Nitrogen at an interstitial site (N$_\text{i}$) in 4H-SiC [P6$_3$mc, no. 186] was studied in r²SCAN (remark: the spin is unsure; a lower state may be missing), where its unpaired electron count at charge +2 equals 1, its unpaired electron count at charge 0 equals 1, its unpaired electron count at charge -1 equals 0.0, its N local moment for q = +2 (PAW sphere) equals 0.32 μ_B and its N local moment for q = 0 (PAW sphere) equals 0.04 μ_B.
A Zn atom (neighbours O at 1.87 and 1.91 Å; nearest metal In at 2.91 Å; 1.84 Å from the defect) at an O vacancy holding one H (charge 0; as H on metal; the missing O was bonded to 1 In and 2 Zn; nearest metals Zn at 1.8 Å, In at 1.9 Å, Zn at 2.1 Å, Zn at 2.5 Å and Zn at 3.2 Å) in reduced-density amorphous InGaZnO$_4$ (ρ = 5.24 g cm⁻³) was studied in r²SCAN (remark: a learned potential made the glass; this form is never the stable one in HSE06), where its N$_s$↑ − N$_s$↓ in the atom's PAW sphere equals 0.044 electrons, its on-site p spin magnetisation within the PAW radius equals 0.046 electrons and its on-site d spin population (PAW sphere) equals 0.010 electrons.
Within GGA-PBEsol, perovskite CaTiO3 ((001) film clamped to the lattice of SrVO3, space group P21/m) (remark: not checked against measurements; its symmetry isn't settled; a negative frequency is imaginary) is found to have a softest optical mode frequency at Γ (20 atoms per cell, LO-TO splitting not included) of -14 cm⁻¹ and a highest Γ-point optical phonon frequency (20-atom cell, without LO-TO splitting) of 794 cm⁻¹.
Within PBEsol on HSE06 geometries, a Ga dangling bond (backed by three N) with added H (charge +2; 1.1 Å into the amorphous SiO2 from the interface at the Ga face (0001) of GaN; nearest its centre are O at 1.9 Å, Ga at 2.3 Å and H at 2.3 Å) in a stack of SiO$_2$/GaN system (polar GaN orientations) (remark: atoms' shifts narrowly missed their lab check; one small model of the interface; the passivant doesn't stay bonded at the defect; a bond of the stack has broken; the defect has rebonded away from its first site) is found to have a defect-induced initial-state O 1s core-level shift for one atom 4.1 Å from the defect center of 1.45 eV, a defect-induced initial-state Ga 2p core-level shift for one atom 4.8 Å from the defect center of 0.87 eV, a defect-induced initial-state Ga 2p core-level shift for one atom 4.9 Å from the defect center of 0.91 eV, a defect-induced initial-state O 1s core-level shift for one atom 4.9 Å from the defect center of 1.04 eV, a defect-induced initial-state Ga 2p core-level shift for one atom 5.0 Å from the defect center of 0.90 eV and a defect-induced initial-state N 1s core-level shift for one atom 5.1 Å from the defect center of 0.88 eV.
Within unimolecular rate theory on PBE0-D3(BJ), gaseous SiCl3OCH(CH3)2 (10 Pa in N$_2$ diluent (100 Pa)) (remark: the same calculation in ωB97M-V missed its lab check on main-group rates) is found to have a log10 k$_{uni}$ (k$_{uni}$ in s⁻¹, summed over all one-step decomposition channels) at 100 °C of -16.8, a log10 k$_{uni}$ (k$_{uni}$ in s⁻¹, summed over all one-step decomposition channels) at 200 °C of -10.3, a log10 k$_{uni}$ (k$_{uni}$ in s⁻¹, summed over all one-step decomposition channels) at 300 °C of -6.0, a log10 k$_{uni}$ (k$_{uni}$ in s⁻¹, summed over all one-step decomposition channels) at 400 °C of -3.0 and a temperature at which the total single-step unimolecular decomposition rate constant reaches 0.01 s⁻¹ of 445 °C.
interstitial O in a stack of amorphous HfO2 between W(110) electrodes with 6.2 more O per nm² (3.4 Å inside the electrode from interface 1, 8.8×10¹³ per cm²) was studied in LAK (remark: one site in one model), where its Bader effective charge of the O atom (negative = electrons gained) equals -1.37 e.
The reaction Mo(MeCp)(CO)2(NO) → Mo(MeCp)(CO)(NO)* + CO (Mo(MeCp)(CO)2(NO) = dicarbonyl(methylcyclopentadienyl)(nitrosyl)molybdenum) at a full inhibitor layer of (dimethylamino)trimethylsilane (bound by SiMe3(NMe2) + H* → SiC3H9* + C2H7N; 2.7 per nm²), less one molecule per cell, on amorphous Al$_2$O$_3$ with 7.2 OH/nm² (slab cell with a surface area of 1.11 nm²) was studied in ωB97M-V//r²SCAN+rVV10 (remark: not checked against measurements; from a constrained structure, not a true saddle; one patch of a glass that a learned potential made; the slab has a lower form; the true top may be higher), where its transition-state level, with the zero of energy at the separated reactants equals -0.34 eV, its surface reaction barrier starting from the adsorbed state equals 0.74 eV and its shift of the transition-state energy by the inhibitor, inhibited less uninhibited surface, each at its best site equals -0.15 eV.
Within r²SCAN+rVV10//rev-vdW-DF2, CH-precovered Ru(0001) (13.8 CH per nm²) with adsorbed CH$_3$ (lateral cell area: 1.02 nm²) (remark: the same calculation in rev-vdW-DF2 missed its lab check on clean surfaces) is found to have an adsorption energy E$_{ads}$ (negative = bound) of -0.73 eV and a change in E$_{ads}$ with respect to the pristine surface (positive = less strongly bound) of 1.74 eV.
hydroxylated rutile SnO2(110), with 4.7 terminal OH and 4.7 bridging OH per nm², after replacing 7.0 OH per nm² by Cl (A = 1.29 nm² per surface cell) was studied in r²SCAN+rVV10 (remark: sensitive to the slab's thickness), where its vacuum potential energy step change from the unmodified surface, relative to the deep-slab potential equals 1.10 eV.
Within r²SCAN on r²SCAN+rVV10 geometries, a surface Al atom (bonded to 3 N, and to Cl of the adsorbate; 0.1 Å above the adsorbate-free surface's top heavy atom) beside reacted SiMe3Cl (split into C3H9Si (on Al and N) and Cl (on Al)) on bare AlN(10-10) (coverage 1.08 per nm²) (remark: other products may be lower) is found to have a ground-state QTAIM charge of Al of 2.40 e and a final-state Bader charge of Al, including the core-hole charge of 2.65 e.
Within rev-vdW-DF2//r²SCAN+rVV10, HfBr$_4$ adsorbed on H-terminated Si(100)-(2×1) with one H per dimer atom (non-dissociative adsorption, θ = 0.85 nm⁻²) (remark: not checked against measurements) is found to have an adsorption energy (negative if bound) of -0.43 eV.
Within ωB97M-V//ωB97X-D3(BJ), the gas-phase bond fission of CF$_3$SH yielding CF$_3$S + H (parent molecule: trifluoromethanethiol) (remark: not checked against measurements) is found to have a bond dissociation energy D_0 of 3.86 eV.
Within r²SCAN+rVV10, tetragonal (P42/nmc) Hf0.5Zr0.5O2 with Al on 12.5% of the cation sites and compensating vacancies on 3.12% of the O sites (clamped to the polar phase's (111) plane at -2% biaxial strain, in its own lowest orientation, one quasi-random Hf14Zr14Al4O62 cell) (remark: the tetragonal cell is distorted, and is tetragonal only on average) is found to have a mean Born effective charge on Al atoms of 3.16 e, a mean Born effective charge on Hf atoms of 5.17 e, a mean Born effective charge on Zr atoms of 5.23 e and a mean Born effective charge on O atoms of -2.55 e.
Within r²SCAN, an H atom (of a hydroxyl; nearest O at 0.968 and 2.37 Å; its O has In at 2.14 Å (which has 6 O), In at 2.17 Å (6 O)) at interstitial H (charge -1; as a hydroxyl; nearest metals In at 2.7 Å, In at 2.8 Å, In at 2.9 Å, Ga at 2.9 Å and Zn at 3.1 Å) in amorphous In-Ga-Zn oxide (In:Ga:Zn = 3:1:1) (remark: such values missed their lab check, which had only other elements; a learned potential made the glass; it may ionize in a larger cell; metals trap two of the electrons, and in HSE06 such forms are almost never as stable as charge +1; includes a lasting rearrangement of the glass) is found to have a C_Q(²H) of 0.294 MHz and an electric field gradient asymmetry parameter of 0.04.
Within r²SCAN, Hf$_{0.5}$Zr$_{0.5}$O$_2$:La (Pca2₁, 6.25% cation-site substitution, 1.56% of O sites vacant for charge balance) ((111) epitaxial film, biaxial strain of 0%, alloy modelled by one Hf$_{15}$Zr$_{15}$La$_2$O$_{63}$ SQS, spatially uniform switching by oxygen transit through the metal planes, via Pbcm) (remark: the same calculation in r2SCAN+rVV10 missed its lab check; real films switch at far lower fields) is found to have an intrinsic coercive field from the maximum slope of the switching path, forward of 17.3 MV/cm and an intrinsic coercive field from the maximum slope of the switching path, backward of 16.3 MV/cm.
Within ωB97M-V//PBE0-D3(BJ), the gas-phase reaction TiCp2Et2 → TiCp2HEt + C2H4 (remark: not checked against measurements) is found to have a 298 K reaction enthalpy of 90.6 kJ/mol, a Δ$_r$G (298 K, 1 bar) of 39 kJ/mol, a Δ$_r$G (500 K, 1 bar) of 4 kJ/mol and a Δ$_r$G (700 K, 1 bar) of -29 kJ/mol.
Within HISS, a Ge vacancy near the interface of pseudomorphic Si0.5Ge0.5 on Si(001) (4.9 Å into the Si0.5Ge0.5 from interface 1, at a site bonded to 2 Ge + 2 Si) (remark: one site in one model; shallow levels aren't counted) is found to have a stable charge state at the VBM of Si$_{0.5}$Ge$_{0.5}$ of 0.00 e and a stable charge state at the CBM of Si$_{0.5}$Ge$_{0.5}$ of -2 e.
Within r²SCAN+rVV10, HfCl4 adsorbed on a full inhibitor layer of (dimethylamino)trimethylsilane (bound by SiMe3(NMe2) → SiC5H14N* + ½ H2; 2.0 per nm²), less one molecule per cell, on clean (110) surface of tungsten (slab cell with a surface area of 1.48 nm²) (remark: not checked against measurements) is found to have an adsorption energy of the intact molecule, negative when bound of -3.66 eV.
the step in which adsorbed CHCHCHCH and adsorbed O react to give adsorbed CHCHCHC and adsorbed OH on Mo(110) was studied in harmonic transition-state theory on rev-vdW-DF2 (remark: this method missed its lab check on barriers), where its log10 of the forward rate constant in site⁻¹ s⁻¹ at 200 °C and unit coverages equals 0.5, its log10 of the forward rate constant in site⁻¹ s⁻¹ at 300 °C and unit coverages equals 2.7, its log10 of the forward rate constant in site⁻¹ s⁻¹ at 400 °C and unit coverages equals 4.3 and its base-10 logarithm of the per-site reverse rate constant in s⁻¹ at 300 °C and unit coverages equals 9.5.
an isolated neutral O–Ru atom pair (lowest state found, head-on (180° c.m. scattering), c.m. energies) was studied in scalar-relativistic Hartree-Fock (remark: not checked against measurements), where its apsis of the collision at 1000 eV equals 0.4434 Å and its apsis of the collision at 3000 eV equals 0.2891 Å.
the gas-phase dissociative ionization e⁻ + Rh(allyl)(CO) → Rh(CO) + allyl⁺ + 2 e⁻ was studied in B2GP-PLYP-D3(BJ)//ωB97X-D3(BJ) (remark: not checked against measurements), where its thermodynamic threshold energy at 0 K equals 11.04 eV.
wurtzite Ga$_{0.75}$Sc$_{0.25}$N doped with 12.5% Lu on the cation sites (no applied stress, one SQS realization with cell contents Ga$_{30}$Sc$_{12}$Lu$_6$N$_{48}$) was studied in GGA-PBEsol (remark: not checked against measurements), where its thickness-extensional coupling factor squared, k_t² equals 16.4 %.
Within ωB97M(2) with measured sublimation enthalpies and rev-vdW-DF2's formation energy of the solid, the reaction TiBr4(g) + Si2Cl6(g) + 5 H2(g) → TiSi2(s) + 4 HBr(g) + 6 HCl(g) (remark: the same calculation in ωB97M-V missed its lab check) is found to have a reaction enthalpy at 298 K of 6.89 eV.
Within HSE, a complex of germanium substituting for gallium and a missing gallium atom (Ge$_\text{Ga}$–v$_\text{Ga}$) in beta-Ga$_2$O$_3$ [C2/m, no. 12] (charge 0, spin 1, on the Ga site with 4 O at a mean 1.84 Å and the Ga site with 4 O at a mean 1.84 Å, about C2h symmetry, nucleus: Ge with 6 O at 1.90 to 1.93 Å, part of the defect, 3.72 Å from the atom with the most spin) (remark: the isotropic part lacks core polarization) is found to have a principal HFCC A(⁷³Ge), smallest in magnitude of 0.17 MHz, an intermediate-magnitude principal value of the ⁷³Ge hyperfine tensor of 0.33 MHz and a principal ⁷³Ge HFCC of greatest magnitude of 0.34 MHz.